Simulation summary

r2SCAN gives K3LiSe2O6 (space group P-3m1) a hole mass (in the ab plane) of 19 m_e and a hole mass (along c) of 12 m_e.
r2SCAN+U predicts that MoTiCa2O6 (space group P-1) has a hole mass (at 6° from [1−10]) of 3.0 m_e, a hole mass (at 4° from [110]) of 3.7 m_e and a hole mass (along c) of 7.2 m_e.
r2SCAN+rVV10 predicts that Na2CaPuSe4 (space group P2/m) has a hole mass (along [10−1]) of 1.8 m_e, a hole mass (along [101]) of 3.0 m_e and a hole mass (along b) of 17 m_e.
r2SCAN gives MgMn2S4 (space group P2/m) a hole mass (at 21° from [101]) of 0.85 m_e, a hole mass (along b) of 1.1 m_e and a hole mass (at 22° from a) of 2.5 m_e.
r2SCAN+rVV10 predicts that TcRb2I4Br2 (space group I4/mmm) has a hole mass (in the ab plane) of 0.55 m_e and a hole mass (along c) of 27 m_e.
r2SCAN+rVV10 predicts that Y2PoS2 (space group P-3m1) has a hole mass (in the ab plane) of 0.64 m_e and a hole mass (along c) of 1.6 m_e.
r2SCAN+rVV10 gives ScZnRbCl6 (space group P-31c) a hole mass (in the ab plane) of 4.6 m_e.
r2SCAN+rVV10 predicts that C6H6ClO2PSn (space group P-1) has a hole mass (at 20° from [111]) of 6.8 m_e, a hole mass (at 28° from [1−11]) of 9.1 m_e and a hole mass (at 15° from [10−1]) of 10 m_e.
r2SCAN+rVV10 predicts that C6H2O2Cl4·3H2O (space group P-1) has a hole mass (along a) of 2.2 m_e and a hole mass (at 20° from c) of 12 m_e.
r2SCAN+rVV10 gives ZnCdBa2O2Te2 (space group P3m1) a hole mass (in the ab plane) of 0.53 m_e and a hole mass (along c) of 22 m_e.
r2SCAN+U+rVV10 predicts that CsNiIrBr6 (space group P312) has a hole mass (in the ab plane) of 7.0 m_e and a hole mass (along c) of 10 m_e.
r2SCAN predicts that MnAcIO6 (space group P312) has a hole mass (in the ab plane) of 16 m_e and a hole mass (along c) of 47 m_e.
r2SCAN gives RuCuCa2O6 (space group P21/c) a hole mass (along b) of 2.0 m_e, a hole mass (at 9° from a) of 2.2 m_e and a hole mass (at 9° from the normal to the ab plane) of 2.6 m_e.
r2SCAN+rVV10 predicts that HgCu2SiTe3Se (space group Cm) has a hole mass (at 6° from the normal to the bc plane) of 0.14 m_e, a hole mass (along b) of 0.74 m_e and a hole mass (at 6° from c) of 1.5 m_e.
r2SCAN+rVV10 gives MgCaBaSbP (space group Cmc21) a hole mass (along a) of 0.36 m_e, a hole mass (along c) of 1.4 m_e and a hole mass (along b) of 1.4 m_e.
r2SCAN predicts that Na3B3O4(OH)4 (space group Cc) has a hole mass (at 10° from [101]) of 8.8 m_e, a hole mass (along b) of 15 m_e and a hole mass (at 24° from [10−1]) of 26 m_e.
r2SCAN+rVV10 gives hexagonal barium dibromide (space group P-62m) a hole mass (in the ab plane) of 2.7 m_e and a hole mass (along c) of 1.6 m_e.
r2SCAN+U+rVV10 predicts that PbMnCl5 (space group C2/c) has a hole mass (at 18° from c) of 0.71 m_e, a hole mass (along b) of 1.7 m_e and a hole mass (at 18° from the normal to the bc plane) of 2.8 m_e.
r2SCAN gives BaAgF4 (space group I4/mcm) a hole mass (in the ab plane) of 16 m_e.
r2SCAN+rVV10 gives strontium nitride iodide (space group R-3m) a hole mass (in the ab plane) of 7.5 m_e.
r2SCAN+rVV10 gives InScZnSe3 (space group Cmcm) a hole mass (along c) of 0.46 m_e, a hole mass (along a) of 1.2 m_e and a hole mass (along b) of 1.3 m_e.
r2SCAN predicts that ZnAgCa2F8 (space group P-1) has a hole mass (at 6° from [1−10]) of 4.5 m_e and a hole mass (at 5° from [11−1]) of 18 m_e.
r2SCAN gives Ca6AsP2N (space group P21/c) a hole mass (at 8° from the normal to the ab plane) of 1.8 m_e, a hole mass (at 8° from a) of 3.5 m_e and a hole mass (along b) of 3.6 m_e.
r2SCAN predicts that IrPdLiF6 (space group P-31c) has a hole mass (in the ab plane) of 14 m_e and a hole mass (along c) of 7.0 m_e.
r2SCAN+rVV10 predicts that Bi2Rb3Br9 (space group P21/c) has a hole mass (at 5° from a) of 1.1 m_e, a hole mass (along b) of 2.9 m_e and a hole mass (at 5° from the normal to the ab plane) of 4.3 m_e.
r2SCAN+U predicts that AlCoAg2F7 (space group P-1) has a hole mass (at 40° from b) of 7.1 m_e, a hole mass (at 27° from the normal to the bc plane) of 9.6 m_e and a hole mass (at 31° from c) of 17 m_e.
r2SCAN predicts that GaKPH (space group P3m1) has a hole mass (in the ab plane) of 0.49 m_e and a hole mass (along c) of 2.7 m_e.
r2SCAN+rVV10 gives Sm2NdK3Te6 (space group C2/m) a hole mass (along b) of 0.39 m_e, a hole mass (along a) of 0.39 m_e and a hole mass (normal to the ab plane) of 2.0 m_e.
r2SCAN predicts that NbCrLi4Te2O12 (space group P1) has a hole mass (at 11° from [1−10]) of 2.8 m_e, a hole mass (at 6° from [110]) of 3.8 m_e and a hole mass (at 7° from the normal to the ab plane) of 20 m_e.
r2SCAN predicts that PbLi3F7 (space group Cm) has a hole mass (at 10° from the normal to the ab plane) of 2.0 m_e, a hole mass (along b) of 4.9 m_e and a hole mass (at 10° from a) of 44 m_e.
r2SCAN+rVV10 predicts that NaK2BP2 (space group C2/m) has a hole mass (along b) of 0.76 m_e, a hole mass (at 12° from the normal to the bc plane) of 4.3 m_e and a hole mass (at 12° from c) of 12 m_e.
r2SCAN+rVV10 gives Li2MgSe2O6 (space group P-3) a hole mass (in the ab plane) of 3.8 m_e and a hole mass (along c) of 2.1 m_e.